We ran ωB97M-V//r2SCAN+rVV10 on H2 adsorbed on a full inhibitor layer of isopropanol (bound by iPrOH + OH* → C3H7O* + H2O; 3.6 per nm²) on OH-terminated amorphous Al2O3 (7.2 OH nm⁻²) (in-plane cell area 1.11 nm²) (remark: r2SCAN+rVV10 missed its lab check on layers' densities and losses; one patch of a glass that a learned potential made; the slab has a lower form) and found that its E_ads of the molecule (negative = bound) is -0.16 eV. When gaseous GeMe2Cl (name: chlorodimethylgermanium) is calculated with binary-encounter-Bethe (BEB) theory on Hartree-Fock orbitals with an ωB97M-V threshold (remark: not checked against measurements), the total electron impact ionisation cross-section at 50 eV is 12.0 Å², the total electron impact ionisation cross-section at 70 eV is 12.5 Å², the total electron impact ionisation cross-section at 100 eV is 11.9 Å², the total electron impact ionisation cross-section at 200 eV is 9.10 Å², the total electron impact ionisation cross-section at 500 eV is 5.19 Å² and the total electron impact ionisation cross-section at 1000 eV is 3.10 Å². When a surface Ge atom (bonded to 3 Ge, and to Cl of the adsorbate; 0.5 Å below the adsorbate-free surface's top heavy atom) beside the adsorbed product of the step MoO2Cl2 → MoO2Cl* + Cl* on clean Ge(100)-p(2×2) with buckled dimers (adsorption density 0.78 nm⁻²) is calculated with r2SCAN+rVV10 (remark: the product may have lower forms), the min. Ge-Ge bond distance is 2.46 Å, the d_max(Ge–Ge) is 2.53 Å and the Ge–Cl bond length to the adsorbate is 2.19 Å. When the C2H5 adsorbate on the Al termination of θ-CuAl2(001) with an existing oxygen adlayer of 10.9 atoms nm⁻² (slab cell with a surface area of 1.46 nm²) is calculated with rev-vdW-DF2 (remark: this method missed its lab check on clean surfaces; the surface itself rearranges; an adsorbed state may be short-lived; the layer has a lower arrangement that the search missed; may include a further rebuilding of the surface), the formation energy referenced to gas-phase CH4 and H2 is 0.46 eV and the adsorption energy relative to that on the clean surface (positive = destabilized) is -0.40 eV. We ran ωB97M(2) with measured sublimation enthalpies on the reaction Mo(C6H6)2(g) + 6 O2(g) → Mo(s) + C6H6(g) + 6 CO2(g) + 3 H2(g) (remark: the same calculation in ωB97M-V missed its lab check) and found that its reaction enthalpy ΔH at T = 298 K is -26.18 eV. When W(cyclo[CCHCHCHCHCH])(C6H6) adsorbed on Si-terminated tetragonal WSi2(112) is calculated with r2SCAN+rVV10//rev-vdW-DF2 (remark: the same calculation in rev-vdW-DF2 missed its lab check), the energy of formation from W(s), CH4(g) and H2(g) is 14.05 eV. We ran B3LYP-D4/C-PCM on the fourth transition state in the aqueous cleavage of the Si-O bond of SiF3-OB(OH)2 (a cluster model of borosilicate glass) by HF2⁻ (3 further explicit waters, etchant at 1 mol/L, associative path; at this point: Si-O breaks and H transfer) and found that its d(Si–O) for the bond to the leaving group is 2.823 Å and its imaginary frequency (absolute value) is 63 cm^-1. When the reaction Cu(P(CH3)3)(acac)* → Cu(P(CH3)3)* + acac* on Cu(111) (acac: acetylacetonate) is calculated with r2SCAN+rVV10//rev-vdW-DF2 (remark: this method puts whole depositions too far uphill), the ΔE of reaction with adsorbates at infinite separation is 0.28 eV. When the gas-phase reaction Si(CH3)3(N(C(CH3)(NCH(CH3)2))(CH(CH3)2)) → Si(CH3)3(N(C(CH3)(N))(CH(CH3)2)) + CH3CHCH3 is calculated with rev-vdW-DF2//PBE0-D3(BJ) (remark: not checked against measurements), the reaction enthalpy at 298 K is 308.1 kJ/mol. We ran ωB97X-D3(BJ) on the reactant complex of the gas-phase abstraction Ti(N(CH3)2)4 + H → Ti(CH3NCH2)(N(CH3)2)3 + H2 (doublet spin state) and found that its scissile C–H bond distance is 1.10 Å, its Mayer bond order (MBO) of the C–H bond cleaved during the reaction is 0.94, its interatomic distance for the H-H bond made in the reaction is 2.34 Å and its Mayer bond index for the H-H bond formed by the reaction is 0.00. When the gas-phase dissociative electron attachment e⁻ + ZnEt(NCO) → ZnEt + NCO⁻ is calculated with PBE0-D3(BJ)//ωB97X-D3(BJ) (remark: not checked against measurements), the thermochemical threshold at 0 K is 1.06 eV. When the gas-phase dissociative electron attachment e⁻ + Si(tBu)F2 → SiF2⁻ + tBu is calculated with ωB97M-V//ωB97X-D3(BJ) (remark: not checked against measurements), the thermochemical threshold at 0 K is 1.03 eV. We ran transition-state theory on r2SCAN-D4//PBE0-D3(BJ) on the gas-phase reaction AlMe3 + H2O → AlMe2(OH) + CH4 (remark: not checked against measurements; the reactants first form a complex; the barrier from the reactants' complex may be much higher) and found that its log10 of the pseudo-first-order rate coefficient (s⁻¹) at 200 °C under 100 Pa of the co-reactant is 5.7, its log10 of the pseudo-first-order rate coefficient (s⁻¹) at 300 °C under 100 Pa of the co-reactant is 5.2 and its log10 of the pseudo-first-order rate coefficient (s⁻¹) at 400 °C under 100 Pa of the co-reactant is 4.9. When a free pair of neutral niobium and indium atoms (lowest electronic state found, unrestricted calculation) is calculated with scalar-relativistic CCSD(T) (remark: unlike r2SCAN's), the number of excess majority-spin electrons at a distance of 0.4 Å is 2, the number of excess majority-spin electrons at a distance of 0.45 Å is 2 and the number of excess majority-spin electrons at a distance of 1.6 Å is 2. We ran PBE0-D3(BJ)/SMD//B3LYP-D4 with no outer waters on the aqueous conversion of [Al(C6H4O2)(OH)(H2O)3] (octahedral, singlet, ligand bound by 2 phenolic O) to [Al(C6H4O2)(OH)(H2O)2] (trigonal bipyramidal, singlet, ligand bound by 2 phenolic O) (balanced by liquid water; ligand, in any protonation state: catecholate) (remark: not checked against measurements) and found that its standard Gibbs energy change at 25 °C is -5.3 kJ/mol. When the gas-phase dissociation SiCl3(NH3) → SiCl3 + NH3 is calculated with PBE0-D3(BJ)//ωB97X-D3(BJ) (remark: not checked against measurements), the BDE(0 K) is 0.36 eV. When COH adsorbed on Ni/Si-terminated NiSi(010) (axes b < a < c) is calculated with rev-vdW-DF2, the shortest adsorbate-to-substrate C–Si bond distance is 1.88 Å, the shortest adsorbate-to-substrate C–Ni bond distance is 2.24 Å, the d(C–O) in the adsorbate is 1.37 Å and the d(O–H) in the adsorbate is 0.98 Å. When the gas-phase reaction Ti(NHtBu)(NMe2)3 → Ti(NH2)(NMe2)3 + Me2C=CH2 is calculated with PBE0-D3(BJ), the magnitude of the imaginary vibrational frequency at the first-order saddle point is 812 cm^-1, the C-H distance of the breaking bond at the TS is 1.742 Å, the N-C distance of the breaking bond at the TS is 1.562 Å and the TS N-H bond distance (bond being made) is 1.126 Å. When Mo interstitial in a-TaC (relaxed from the largest voids, site-averaged) is calculated with PBEsol on r2SCAN geometries (remark: not checked against measurements; a learned potential made the glass; the glass settled further at some sites), the formation energy with μ_Mo = E(bulk Mo) is -0.92 eV. When a Mg-on-Si substitution paired with a H interstitial defect (Mg_Si–H_i) in alpha-quartz silica (overall spin moment 0 μB when the defect charge is +1, 1 μB when it is 0, metastable arrangement when it is +1) is calculated with HISS (remark: it has rearranged away from the named sites; a lower electronic state was found; such values missed their lab check), the Franck–Condon relaxation energy in charge state +1 after a vertical transition from charge state 0 is 3.58 eV and the Franck–Condon relaxation energy in charge state 0 after a vertical transition from charge state +1 is 5.57 eV. When PF3 on Ni-terminated δ-Ni2Si(100), axes b < a < c is calculated with r2SCAN+rVV10//rev-vdW-DF2 (remark: the same calculation in rev-vdW-DF2 missed its lab check), the energy of adsorption (negative = exothermic) is -1.98 eV and the formation energy E_f with respect to gaseous HF, PH3 and H2 is -3.37 eV. We ran DD-PBE0 on HSE06 geometries on a Ni-on-In substitution (Ni_In) in bixbyite indium oxide (charge -1, spin 1, on the In site with 6 O at a mean 2.18 Å, about S6 symmetry, nucleus: In with 6 O at 2.17 to 2.19 Å, 5.08 Å from the atom with the most spin, mean of 6 alike) and found that its C_Q(¹¹⁵In) is 152 MHz and its Voronoi atomic spin population ρ is 0.000 electrons. We ran r²SCAN on an O atom (bonded to 1 In and 2 Ga; 1.65 Å from the defect) at an O vacancy holding two H (charge +2; as one H on metal and a hydroxyl; the missing O was bonded to 3 In and 1 Ga; nearest metals Ga at 1.7 Å, In at 2.3 Å, In at 2.6 Å, In at 2.9 Å and In at 3.3 Å) in amorphous In-Ga-Zn-O (In:Ga:Zn = 3:1:1) (remark: not checked against measurements; a learned potential made the glass; without the cell's charged background, about 0.2 eV higher per unit of positive charge; with the core hole its sign may differ) and found that its initial-state O 1s core-level shift (CLS) from the mean O binding energy in the defect-free film is 0.40 eV and its O 1s binding energy shift in the initial-state approximation, relative to the same atom without the defect is 0.18 eV. When a free pair of neutral aluminum and germanium atoms (lowest of the calculated electronic states) is calculated with scalar-relativistic r2SCAN, the highest occupied one-electron energy level at an internuclear separation of 0.5 Å is -4.04 eV, the highest occupied one-electron energy level at an internuclear separation of 0.6 Å is -6.95 eV, the highest occupied one-electron energy level at an internuclear separation of 0.7 Å is -7.02 eV, the highest occupied one-electron energy level at an internuclear separation of 0.8 Å is -7.09 eV, the highest occupied one-electron energy level at an internuclear separation of 0.9 Å is -6.71 eV and the highest occupied one-electron energy level at an internuclear separation of 1 Å is -6.43 eV. When the reaction [C4H9S]* + Hf(NMe2)4 → NMe2* + [C4H9S]Hf(NMe2)3 (Hf(NMe2)4 = tetrakis(dimethylamido)hafnium) at a full inhibitor layer of butanethiol (bound by BuSH → C4H9S* + ½ H2; 5.6 per nm²) on TiN(100) (clean surface) (in-plane cell area 1.78 nm²) is calculated with rev-vdW-DF2//r2SCAN+rVV10 (remark: not checked against measurements; from a constrained structure, not a true saddle; the reference layer relaxed to a lower form), the ΔE‡ relative to the separated reactants is 6.74 eV. When one triplet O2 molecule in P-doped silica glass (PSG, atomic P/Si = 1/8, Si32P4O74 supercell) (one simulation cell's bottleneck, Si9P1O10 ring, centered 2.18 Å from the closest atom of the pristine glass, closest contact O···O = 2.55 Å) is calculated with r2SCAN+rVV10 (remark: the glass is a bond-switching model; the search can miss sites where the gas takes an electron or reacts), the hop distance over the barrier is 5.9 Å, the maximum displacement of any glass atom between the initial and final states of the hop is 0.1 Å, the single-hop migration barrier from the shallower site (coarser settings) is 0.62 eV and the E_m of that single hop from its lower-energy site (coarser settings) is 0.82 eV. We ran PBE0-D3(BJ)//ωB97X-D3(BJ) on the gas-phase dissociative electron attachment e⁻ + RuF(NH2) → Ru(NH2) + F⁻ (remark: not checked against measurements) and found that its thermochemical threshold at 0 K is 1.72 eV. When the reaction Si-O + HF → Si-F + H-O of one molecule with one Si-O bond in Hf2Si2O5N2 in the amorphous state (one representative site, d(Si–O) = 1.63 Å, ∠Si–O–Si = 132°, attacked Si bound to 1 O + 3 N, leaving O to 2 Si) is calculated with r2SCAN+rVV10 (remark: this method missed its lab check on reaction energies; a learned potential made the glass; the search is unsure in glasses with a metal; the molecule splits at another bond first; the attacked bond doesn't fully break), the ΔG_rxn (25 °C, each gas at 1 bar) is 0.63 eV, the ΔG_rxn (400 °C, each gas at 1 bar) is 1.23 eV and the ΔG_rxn (900 °C, each gas at 1 bar) is 2.02 eV. We ran r²SCAN on H added to a threefold-coordinated C atom (bonded to three Si) near the 4H-SiC(0001)–Al2O3 interface (at a depth of 1.1 Å in 4H-SiC, measured from interface 2 between its C face (000-1) and Al2O3) (remark: one site in one model; this method missed its lab check) and found that its C–H bond length in charge state 0 is 1.090 Å, its harmonic C-H bond-stretching frequency, q = 0 is 3101 cm^-1, its anharmonic ν(C-H), q = 0 is 2987 cm^-1, its harmonic C-D bond-stretching wavenumber, charge state q = 0 is 2277 cm^-1 and its anharmonic C-D stretch wavenumber at charge state 0 is 2215 cm^-1. When gaseous GeMe3(O2CH) (name: (formato)trimethylgermane) is calculated with PBE0-D3(BJ)//ωB97X-D3(BJ) (remark: not checked against measurements; the ion is at best metastable), the adiabatic electron affinity EA_ad (anion fragments into a weakly bound complex) is -0.52 eV and the VDE (anion optimizes to a loose complex of fragments) is 3.02 eV. We ran r2SCAN+rVV10 on Cl2 adsorbed on the clean InP(110) surface (molecular adsorption, coverage 0.68 nm⁻²) (remark: at best metastable, as a reacted form is lower in r2SCAN+rVV10) and found that its shortest Cl(adsorbate)-In(surface) bond length is 2.63 Å and its largest change in Cl-Cl bond length on adsorption is 0.214 Å. When the reaction Ti(N(CH3)2)Cl* → TiCl* + N(CH3)2* on Al-terminated Al3Ti(110) is calculated with optB88-vdW//rev-vdW-DF2 (remark: the same calculation in rev-vdW-DF2 missed its lab check; the program warned about an electronic state), the forward barrier E_a,fwd, referenced to the adsorbed reactant is 0.96 eV.